Computed values

Rb₃CuSe₂ in R-3c, No. 167 / r2SCAN + spin-orbit coupling / valence-band spin splitting: 0.00 meV / linear-in-k valence-band spin-splitting parameter: 0.00 eV Å / conduction-band spin splitting: 0.00 meV / linear spin-splitting coefficient of the conduction band: 0.00 eV Å
Sr₂Cu₃Al₆ in P-62m, No. 189 / DFT-r2SCAN / R at λ = 450 nm: 54 % / R at λ = 550 nm: 55 % / R at λ = 633 nm: 58 % / R at λ = 650 nm: 58 %
Li₄ZnCl₆ in Cc, No. 9 / DFT-r2SCAN / zinc 3d occupation number per atom: 10 / centroid of the occupied Zn 3d PDOS (E_VBM = 0): -4.74 eV / chlorine 3p occupation number per atom: 5.7 / centroid of the occupied Cl 3p PDOS (E_VBM = 0): -1.24 eV
Ba₂Ir₂Ge₂B in C2/m, No. 12 / DFT-r2SCAN / absorption cross section per unit volume of a small sphere in water from 400 to 700 nm: 15 μm²/μm³ / absorption cross section per unit volume of a small sphere in water from 700 to 1350 nm: 7.6 μm²/μm³
RhPtZnGa in Pmmm / DFT-r2SCAN / calculated bandgap energy: 0.00 eV
MgNi₃F₈ in R-3m, No. 166 / r2SCAN+U+rVV10 / G: 33.6 GPa / Young's modulus (Y): 84.3 GPa / Poisson's ratio σ: 0.25 / ρ: 4.36 g/cm³ / bulk modulus (K): 41.7 GPa / elastic anisotropy (universal index): 2.8
TaMnB4 in P6/mmm / DFT-r2SCAN / Js: 0.66 T / P(EF): 4 %
TlNdMo₂O₈ in P4/nnc, No. 126 / DFT-r2SCAN / thallium 6s occupation number per atom: 1.9 / centroid of the occupied Tl 6s PDOS (E_VBM = 0): -2.40 eV / thallium 6p occupation number per atom: 0.4 / centroid of the occupied Tl 6p PDOS (E_VBM = 0): -2.57 eV / neodymium 5d occupation number per atom: 1.1 / centroid of the occupied Nd 5d PDOS (E_VBM = 0): -3.03 eV